We ran r²SCAN+rVV10 on C6H6N2OS2 in P21 and found that its B/G ratio is 2.75, its longitudinal sound velocity vL is 3.48 km s⁻¹, its shear wave velocity is 1.72 km s⁻¹, its mean sound velocity vm is 1.93 km s⁻¹, its θD is 258 K and its κph,min is 0.77 W/(m·K).
When Al₅Ru₆W in Cmmm, #65 is calculated with r²SCAN, the dip position in the reflection spectrum is 740 nm and the dip reflectivity R_dip is 36 %.
We ran r²SCAN on In₂Zn₂Ag₅ in P-1, #2 and found that its average partial charge on silver by Bader partitioning is -0.19 e, its average partial charge on zinc by Bader partitioning is 0.24 e and its average partial charge on indium by Bader partitioning is 0.23 e.
When ZnIn2Ga in R3m is calculated with r²SCAN, the density of states at the Fermi level is 0.36 per eV per atom.